Relaxed structures from a DFT study of Zn on In's site next to interstitial H in In2O3 (Ia-3)

They can include metastable forms and reference structures, such as a clean host or a free molecule. Learned potentials proposed many of the starting structures, and made any amorphous part.

A periodic cell (HIn63O96Zn), relaxed in HSEsol:
161
Lattice="-10.0584 0 10.0584 -10.0584 0 -10.0584 0 -10.0584 -10.0584" pbc="T T T"
In -10.377 -10.057 -17.6
O -8.857 -8.952 -16.633
O -11.591 -8.86 -16.198
In -10.041 -7.538 -15.417
In -7.534 -9.719 -15.08
O -13.531 -8.867 -13.985
O -8.948 -8.507 -13.892
O -11.159 -6.582 -13.898
O -6.209 -8.949 -13.525
In -12.574 -7.543 -12.573
In -7.546 -7.543 -12.57
In -10.398 -5.028 -12.571
O -11.243 -8.955 -11.608
O -8.874 -6.135 -11.608
O -6.136 -6.58 -11.252
O -13.982 -8.508 -11.244
O -3.91 -8.517 -11.17
O -11.613 -6.217 -11.161
O -11.16 -3.477 -11.245
O -8.496 -8.872 -11.148
In -10.059 -7.548 -10.392
In -12.578 -9.719 -10.06
In -2.45 -9.739 -10.101
In -7.55 -5.369 -10.06
In -12.573 -4.687 -10.057
In -5.077 -7.558 -9.715
In -15.087 -7.542 -9.719
In -10.049 -2.523 -9.717
O -16.639 -8.874 -8.951
O -3.495 -6.292 -8.967
O -13.536 -6.213 -8.95
O -8.503 -3.845 -8.951
O -11.588 -1.185 -8.959
O -6.525 -8.885 -8.93
O -11.172 -8.507 -8.869
O -1.076 -8.501 -8.884
O -8.949 -6.59 -8.867
O -13.98 -3.475 -8.873
O -13.903 -8.952 -8.504
O -16.272 -6.132 -8.507
O -6.222 -6.132 -8.506
O -11.247 -3.919 -8.501
O -8.858 -1.106 -8.505
O -3.697 -9.119 -8.381
H -3.596 -9.869 -7.714
In -12.588 -2.496 -7.551
In -7.534 -7.56 -7.533
In -17.593 -7.541 -7.541
In -12.579 -7.539 -7.541
In -2.455 -7.508 -7.543
In -14.75 -5.019 -7.545
In -9.719 -5.031 -7.542
In -4.695 -5.046 -7.537
In -7.538 -2.518 -7.542
O -13.913 -0.989 -6.678
O -8.892 -8.952 -6.584
O -11.254 -6.128 -6.58
O -1.169 -6.114 -6.57
O -16.279 -3.924 -6.592
O -6.217 -3.93 -6.581
O -16.181 -8.506 -6.21
O -6.157 -8.519 -6.212
O -13.986 -6.565 -6.209
O -3.907 -6.59 -6.227
O -8.956 -3.47 -6.217
O -11.172 -1.543 -6.223
O -11.629 -8.868 -6.125
O -18.554 -6.215 -6.133
O -8.512 -6.213 -6.133
O -13.547 -3.804 -6.132
O -3.48 -3.85 -6.134
O -6.58 -1.187 -6.134
In -10.065 -7.54 -5.368
In -15.108 -2.467 -5.41
In -5.031 -2.517 -5.369
In -7.545 -9.712 -5.033
In -12.581 -5.353 -5.032
In -2.517 -5.37 -5.02
In -17.596 -4.678 -5.034
In -7.549 -4.69 -5.027
In -12.585 -0.328 -5.048
In -5.035 -7.561 -4.713
In -15.087 -7.539 -4.682
In -10.061 -2.505 -4.693
O -13.536 -8.87 -3.892
O -16.643 -6.212 -3.925
O -6.578 -6.215 -3.93
O -11.614 -3.835 -3.932
O -1.554 -3.842 -3.924
O -16.187 -3.462 -3.855
O -13.986 -1.544 -3.877
O -8.504 -1.184 -3.925
O -8.955 -8.498 -3.843
O -11.17 -6.573 -3.841
O -6.136 -3.475 -3.843
O -3.928 -1.551 -3.843
O -6.215 -8.956 -3.469
O -13.903 -6.131 -3.468
O -3.846 -6.139 -3.484
O -18.929 -3.924 -3.478
O -8.875 -3.919 -3.478
O -11.249 -1.096 -3.485
In -12.577 -7.531 -2.504
In -7.537 -7.541 -2.521
In -15.436 -5.018 -2.525
In -10.399 -5.022 -2.518
In -5.367 -5.029 -2.517
In -17.599 -2.511 -2.523
In -12.578 -2.51 -2.529
In -7.543 -2.513 -2.511
In -2.519 -2.522 -2.516
In -14.747 0.001 -2.522
In -9.716 -0.004 -2.507
In -4.687 -0.002 -2.501
O -11.232 -8.94 -1.574
O -8.869 -6.129 -1.558
O -13.902 -3.925 -1.559
O -16.27 -1.108 -1.555
O -6.212 -1.102 -1.555
O -3.846 -3.921 -1.548
O -6.132 -6.581 -1.187
O -11.173 -3.477 -1.193
O -19.009 -1.552 -1.186
O -8.952 -1.552 -1.187
O -8.497 -8.872 -1.108
O -11.609 -6.216 -1.098
O -16.644 -3.843 -1.108
O -6.581 -3.842 -1.107
O -13.537 -1.19 -1.117
O -3.467 -1.19 -1.107
In -10.037 -7.536 -0.348
In -15.086 -2.521 -0.344
In -5.04 -2.502 -0.32
In -7.54 -5.365 -0.002
In -12.584 -4.705 -0.004
In -17.595 -0.342 -0.003
In -7.529 -0.34 0.018
In -10.069 -2.512 0.333
O -8.521 -3.843 1.093
O -11.631 -1.195 1.104
O -8.945 -6.58 1.188
O -13.989 -3.515 1.183
O -16.181 -1.559 1.186
O -6.169 -1.563 1.189
O -11.259 -3.941 1.546
O -8.895 -1.099 1.549
In -9.708 -5.022 2.51
In -12.577 -2.526 2.515
In -7.556 -2.514 2.503
In -15.426 -0.002 2.515
In -10.414 -0.001 2.517
Zn -5.645 -0.062 2.567
O -13.901 -1.111 3.476
O -8.961 -3.478 3.839
O -11.171 -1.556 3.844
O -6.625 -1.207 3.937
In -12.578 -0.341 5.037
In -10.059 -2.513 5.369
O -8.511 -1.183 6.136
O -11.248 -1.105 6.587
In -9.707 0 7.535
